Simulation summary

With transition-state theory on rev-vdW-DF2//r²SCAN+rVV10, we obtain for pentakis(dimethylamido)tantalum adsorbed on a full inhibitor layer of butanethiol (bound by BuSH → C4H9S* + ½ H2; 6.1 per nm²), less one molecule per cell, on bare Cu(111) (1.48 nm² cell, gas at 10 Pa) (remark: not checked against measurements; with estimated vibrations) a log10 θeq of the intact molecule at 250 °C, neglecting reactions of -12.0.

With transition-state theory on HSE06-D3(BJ)//r²SCAN+rVV10, we obtain for trimethylaluminium adsorbed on a full inhibitor layer of acetic acid (bound by AcOH + OH* → C2H3O2* + H2O; 5.4 per nm²), less one molecule per cell, on amorphous Al2O3 with 7.2 OH per nm² (1.11 nm² cell, gas at 10 Pa) (remark: not checked against measurements; one patch of a glass that a learned potential made; the reference layer relaxed to a lower form; the slab has a lower form; with estimated vibrations) a log10 θeq of the intact molecule at 250 °C, neglecting reactions of -1.0.

With transition-state theory on optB88-vdW//r²SCAN+rVV10, we obtain for MoCl5 adsorbed on α-cristobalite SiO2(101) with 4.9 single silanols per nm² (1.63 nm² cell, gas at 10 Pa) (remark: not checked against measurements; includes a surface proton's move) a log10 θeq of the intact molecule at 250 °C, neglecting reactions of -4.5.

Calculations on tetrakis(dimethylamido)hafnium adsorbed on a full inhibitor layer of aniline (bound by aniline → C6H6N* + ½ H2; 2.6 per nm²), less one molecule per cell, on bare Mo(110) (1.54 nm² cell, gas at 10 Pa) with transition-state theory on optB88-vdW//r²SCAN+rVV10 (remark: not checked against measurements; with estimated vibrations) yield a log10 θeq of the intact molecule at 250 °C, neglecting reactions of -5.0.

With transition-state theory on rev-vdW-DF2//r²SCAN+rVV10, we obtain for RuO4 adsorbed on a full inhibitor layer of methanesulfonic acid (bound by MeSO3H + NH2* → CH3SO3* + NH3; 3.4 per nm²), less one molecule per cell, on non-crystalline Si3N4 with 4.3 surface NH2 and 4.3 surface NH per square nanometer (at a gas pressure of 10 Pa, in a 1.16 nm² simulation cell) (remark: not checked against measurements; one patch of a glass that a learned potential made; the slab has a lower form; with estimated vibrations) a log10 θeq of the intact molecule at 250 °C, neglecting reactions of -6.7.

With transition-state theory on r²SCAN+rVV10, we obtain for tetrakis(dimethylamido)hafnium adsorbed on a full inhibitor layer of ethanol (bound by EtOH → C2H5O* + ½ H2; 6.7 per nm²), less one molecule per cell, on clean (100) surface of TiN (at a gas pressure of 10 Pa, in a 1.78 nm² simulation cell) (remark: not checked against measurements; with estimated vibrations) a log10 θeq of the intact molecule at 250 °C, neglecting reactions of -9.0.

Calculations on dichlorodimethylsilane adsorbed on clean tungsten (110) surface (at a gas pressure of 10 Pa, in a 1.13 nm² simulation cell) with transition-state theory on r²SCAN+rVV10 yield a log10 θeq of the intact molecule at 250 °C, neglecting reactions of -4.8.

Calculations on tetrakis(ethylmethylamido)hafnium adsorbed on a full inhibitor layer of butylphosphonic acid (bound by BuPO3H2 + OH* → PC4H10O3* + H2O; 3.3 per nm²), less one molecule per cell, on amorphous HfO2 with 6.7 OH per nm² (1.19 nm² cell, gas at 10 Pa) with transition-state theory on HSE06-D3(BJ)//r²SCAN+rVV10 (remark: not checked against measurements; one patch of a glass that a learned potential made; with estimated vibrations) yield a log10 θeq of the intact molecule at 250 °C, neglecting reactions of -2.7.

Calculations on bis(ethylcyclopentadienyl)ruthenium adsorbed on a full inhibitor layer of 2,2,6,6-tetramethyl-3,5-heptanedione (enol) (bound by Hthd → C11H19O2* + ½ H2; 1.9 per nm²), less one molecule per cell, on clean ruthenium (0001) surface (at a gas pressure of 10 Pa, in a 1.57 nm² simulation cell) with transition-state theory on optB88-vdW//r²SCAN+rVV10 (remark: not checked against measurements; the inhibitors move aside, over an unknown barrier; with estimated vibrations) yield a log10 θeq of the intact molecule at 250 °C, neglecting reactions of -0.2.

With transition-state theory on r²SCAN+rVV10, we obtain for H2 adsorbed on wurtzite CoO(0001) with 5.7 bridging OH per nm² (a model of cobalt's native oxide), carrying the product of MoCl5 → MoCl4* + Cl* (at a gas pressure of 10 Pa, in a 1.40 nm² simulation cell) (remark: not checked against measurements; the precursor's own reaction is doubtful) a log10 θeq of the intact molecule at 250 °C, neglecting reactions of -8.7.

With transition-state theory on r²SCAN+rVV10, we obtain for bis(ethylcyclopentadienyl)ruthenium adsorbed on a full inhibitor layer of aniline (bound by aniline + OH* → C6H6N* + H2O; 2.3 per nm²) on hydroxylated monoclinic ZrO2(-111) with 4.5 bridging OH nm⁻² (at a gas pressure of 10 Pa, in a 1.33 nm² simulation cell) (remark: not checked against measurements; with estimated vibrations) a log10 θeq of the intact molecule at 250 °C, neglecting reactions of -5.4.

Calculations on BCl3 adsorbed on a-Si2N2O with NH2, OH and NH surface densities of 1.7, 3.4 and 3.4 nm⁻² (at a gas pressure of 10 Pa, in a 1.18 nm² simulation cell) with transition-state theory on ωB97M-V//r²SCAN+rVV10 (remark: not checked against measurements; includes a surface proton's move; one patch of a glass that a learned potential made; the slab has a lower form) yield a log10 θeq of the intact molecule at 250 °C, neglecting reactions of -0.1.